MnFe3Co2Ni4 (Pmm2)
functional: HSE
remark: doubtful: it relaxed to a cell whose proportions differ from the given one's by over 8%
mean density of states in a window of roughly ±0.4 eV centred on EF: 0.297 states/eV per atom
near-EF spin polarization: -30.05 %
largest local spin magnetic moment μ_spin: 3.989 Bohr magnetons
mixing energy relative to MnFe5Ni4 and MnCo5Ni4 in the Pmmm structure: -20.15 meV atom⁻¹

IrAl3 (P63/mmc), Hg(Al) (3-fold site), doped with 16.7% mercury
functional: GGA-PBEsol
mean density of states in a window of roughly ±0.4 eV centred on EF: 0.224 states/eV per atom

Hf2Ta4Si3Ge (Amm2)
functional: r²SCAN
mean density of states in a window of roughly ±0.4 eV centred on EF: 0.269 states/eV per atom
GH: 127.2 GPa
E_Hill: 313.8 GPa
mixing energy relative to HfTa2Si2 and HfTa2Ge2 in the P4/mbm structure: -0.091 meV atom⁻¹
Poisson's ratio (Voigt–Reuss–Hill average): 0.233
isotropic aggregate VP: 5.405 km s⁻¹

Ga12Al6O2N13As3 (P31m), middle pair
functional: HSEsol
mean density of states in a window of roughly ±0.4 eV centred on EF: 0.090 states/eV per atom

Cu6InSn (P-6m2), Zn(Cu) (site 2 of 2), 1/18 substitution
functional: TASK
mean density of states in a window of roughly ±0.4 eV centred on EF: 0.246 states/eV per atom

SrMg6Al2 (P4/mmm), Ca(Sr), 1/4 substitution
functional: MS0
mean density of states in a window of roughly ±0.4 eV centred on EF: 0.398 states/eV per atom

Sc5CSe4 (I4/m), C(i)⁰, supercell of 30 atoms
functional: AM05
mean density of states in a window of roughly ±0.4 eV centred on EF: 0.414 states/eV per atom

Ba2Pd4AuSn3 (P-4m2)
functional: HISS
mean density of states in a window of roughly ±0.4 eV centred on EF: 0.428 states/eV per atom

La8GeSe4S3 (R-3m), V(Se)⁰ (site 1 of 2), supercell of 32 atoms
functional: HSE
mean density of states in a window of roughly ±0.4 eV centred on EF: 0.417 states/eV per atom

ordered Sr0.5Ca0.5Bi3 (P4/mmm), Ge(Bi) (next to 8 Bi and 4 Sr), 1/24 substitution
functional: r²SCAN
remark: doubtful
mean density of states in a window of roughly ±0.4 eV centred on EF: 0.487 states/eV per atom

Hf4C3Sb (P63/mmc)
functional: mBEEF
remark: doubtful
mean density of states in a window of roughly ±0.4 eV centred on EF: 0.325 states/eV per atom

Y3In4 (R-3), B(i)⁰, supercell of 28 atoms
functional: MS-B86bl
mean density of states in a window of roughly ±0.4 eV centred on EF: 0.604 states/eV per atom

MnPd4Cu3Ni (Fmm2)
functional: r²SCAN
mean density of states in a window of roughly ±0.4 eV centred on EF: 0.532 states/eV per atom
near-EF spin polarization: -32.09 %
largest local spin magnetic moment μ_spin: 4.020 Bohr magnetons
mixing energy relative to MnPd4Cu4 and MnPd4Ni4 in the I4/mmm structure: 11.99 meV atom⁻¹

Pd3Ge4 (C2/m)
functional: r²SCAN
mean density of states in a window of roughly ±0.4 eV centred on EF: 0.351 states/eV per atom

AgGaAl5 (P4/mmm), Al(i)⁰, supercell of 28 atoms
functional: LAK
mean density of states in a window of roughly ±0.4 eV centred on EF: 0.334 states/eV per atom

La2Ru5Si4 (Fmmm), Au substituting for Ru (site 2 of 3), 20% Au
functional: GGA-PBEsol
mean density of states in a window of roughly ±0.4 eV centred on EF: 0.502 states/eV per atom

Zr2IrCo (R-3m)
functional: GAM
mean density of states in a window of roughly ±0.4 eV centred on EF: 0.663 states/eV per atom
largest local spin magnetic moment μ_spin: 1.510 Bohr magnetons

Ta4Co5IrAl6 (Fmm2)
functional: SOGGA
mean density of states in a window of roughly ±0.4 eV centred on EF: 0.949 states/eV per atom
near-EF spin polarization: -5.02 %
largest local spin magnetic moment μ_spin: 0.649 Bohr magnetons

La3Al4Ge2 (C2/m), Zn substituting for Ge, 1 in 6
functional: r²SCAN
mean density of states in a window of roughly ±0.4 eV centred on EF: 0.420 states/eV per atom

La2Pd3AlSi4 (P-4m2), H(i)⁰, supercell of 40 atoms
functional: r2SCAN-L
mean density of states in a window of roughly ±0.4 eV centred on EF: 0.333 states/eV per atom

Ti4CrGa3 (I4/mmm), Ta substituting for Ti, 1 in 16
functional: DFT-LDA
mean density of states in a window of roughly ±0.4 eV centred on EF: 0.746 states/eV per atom

Ta5NbW3Ru3 (Pm), Ta(Ru)⁰ (site 3 of 3), supercell of 24 atoms
functional: r2SCAN+D3(BJ)
mean density of states in a window of roughly ±0.4 eV centred on EF: 0.434 states/eV per atom

Y2Ir4CuP3 (P-4m2), V(Cu)⁰, supercell of 40 atoms
functional: r²SCAN
mean density of states in a window of roughly ±0.4 eV centred on EF: 0.296 states/eV per atom

SrMnP (P4/nmm), Re(Mn), 1/8 substitution
functional: GGA-PBEsol
mean density of states in a window of roughly ±0.4 eV centred on EF: 0.679 states/eV per atom
near-EF spin polarization: -24.51 %
largest local spin magnetic moment μ_spin: 1.756 Bohr magnetons